HfIr3Zn2 (Cmmm), 193Ir Mössbauer spectrum by DFT-r2SCAN => mean isomer shift against Ir metal -0.41 mm/s